## orthorhombic Zr8Co3Pd (space group C222, orthorhombic)
r²SCAN results
average volume of zirconium atoms by Bader partitioning: 18.3 Å^3
average volume of cobalt atoms by Bader partitioning: 19.5 Å^3
average volume of palladium atoms by Bader partitioning: 22.9 Å^3

## InS (space group R-3m)
r²SCAN results
average volume of indium atoms by Bader partitioning: 21.2 Å^3
average volume of sulfur atoms by Bader partitioning: 26.4 Å^3

## monoclinic CaLaFeCrO6 (space group Pc, monoclinic)
r2SCAN+U results
average volume of calcium atoms by Bader partitioning: 11.5 Å^3
average volume of lanthanum atoms by Bader partitioning: 16.9 Å^3
average volume of iron atoms by Bader partitioning: 7.2 Å^3
average volume of chromium atoms by Bader partitioning: 6.7 Å^3
average volume of oxygen atoms by Bader partitioning: 11.9 Å^3

## Li2Be2O3 (space group C2/c)
r²SCAN results
average volume of lithium atoms by Bader partitioning: 2.8 Å^3
average volume of beryllium atoms by Bader partitioning: 1.4 Å^3
average volume of oxygen atoms by Bader partitioning: 14.1 Å^3